DFT results

[r²SCAN+rVV10] HfF4(100), reaction Hf(acac)2* + 2 F* → Hf vacancy + HfF2(acac)2(g) at a top Hf atom (originally bonded to 6 F), 1.52 nm² cell (remark: not checked against measurements; a state may be metastable): energy change on desorption of the etch product = 4.48 eV
[r²SCAN+rVV10] fluorinated wurtzite ZnO(10-10), with 11.9 F per nm², reaction Zn(OiPr)* + F* → Zn vacancy + ZnF(OiPr)(g) at a top Zn atom (originally bonded to 4 F and 1 O), 1.34 nm² cell (remark: not checked against measurements; the surface is metastable, as it has a lower form): energy change on desorption of the etch product = 3.32 eV
[ωB97M-V//r²SCAN+rVV10] ZnF2(110) with one added ZnF2 unit, reaction Zn* + 2 F* → ZnF2(g) at the added Zn atom (originally bonded to 5 F), 1.65 nm² cell (remark: not checked against measurements): energy change on desorption of the etch product = 2.41 eV
[rev-vdW-DF2//r²SCAN+rVV10] chlorinated monoclinic HfO2(-111), with 9.2 Cl per nm², reaction Hf(PEt3)2* + 4 Cl* → Hf vacancy + HfCl4(PEt3)2(g) at a top Hf atom (originally bonded to 4 O and 3 Cl), 1.31 nm² cell (remark: not checked against measurements; crowded by its periodic images; includes the strain of a crowded layer; may include a rearrangement of the surface): energy change on desorption of the etch product = 1.82 eV
[r²SCAN+rVV10] adsorbate-free amorphous Al2O3, reaction Al(OCH3)3* + 3 H* (on O) → Al vacancy holding 3 H + Al(OCH3)3(g) at a top Al atom (originally bonded to 3 O), simulation cell with a 1.11 nm² cross-section parallel to the surface (remark: not checked against measurements; one patch of a glass that a learned potential made): energy change on desorption of the etch product = 4.32 eV
[rev-vdW-DF2//r²SCAN+rVV10] LaF3(0001), reaction LaI3* → La vacancy + LaI3(g) at a top La atom (originally bonded to 9 F), simulation cell with a 1.33 nm² cross-section parallel to the surface (remark: not checked against measurements): energy change on desorption of the etch product = 5.92 eV
[HSE06-D3(BJ)//r²SCAN+rVV10] δ-ZnCl2 (100) slab, reaction Zn(acac)2* → Zn vacancy + Zn(acac)2(g) at a top Zn atom (originally bonded to 4 Cl), simulation cell with a 1.82 nm² cross-section parallel to the surface (remark: not checked against measurements): energy change on desorption of the etch product = 1.77 eV
[ωB97M-V//r²SCAN+rVV10] MgF2(110), reaction MgBr* + F* → Mg vacancy + MgFBr(g) at a top Mg atom (originally bonded to 5 F), simulation cell with a 1.58 nm² cross-section parallel to the surface (remark: not checked against measurements; a state may be metastable): energy change on desorption of the etch product = 4.72 eV
[rev-vdW-DF2//r²SCAN+rVV10] LaCl3(10-10), reaction La(NH3)* + 3 Cl* → La vacancy + LaCl3(NH3)(g) at a top La atom (originally bonded to 8 Cl), 1.96 nm² cell (remark: not checked against measurements): energy change on desorption of the etch product = 4.44 eV
[RPBE//r²SCAN+rVV10] SrF2(111), reaction Sr(acac)2* → Sr vacancy + Sr(acac)2(g) at a top Sr atom (originally bonded to 7 F), simulation cell with a 1.29 nm² cross-section parallel to the surface (remark: not checked against measurements; crowded by its periodic images): energy change on desorption of the etch product = 1.74 eV
[RPBE//r²SCAN+rVV10] amorphous AlOF model, reaction AlI2* + F* → Al vacancy + AlFI2(g) at a top Al atom (originally bonded to 4 F and 2 O), after surface restructuring, in a cell of 1.39 nm² (remark: not checked against measurements; a state may be metastable; one site of one small amorphous model): energy change on desorption of the etch product = 1.96 eV
[HSE06-D3(BJ)//r²SCAN+rVV10] (10-14) CoCl2 with one additional CoCl2 unit, reaction Co(py)* + 2 Cl* → CoCl2(py)(g) (py = pyridine) at the added Co atom (originally bonded to 4 Cl), simulation cell with a 1.49 nm² cross-section parallel to the surface (remark: not checked against measurements): energy change on desorption of the etch product = 2.13 eV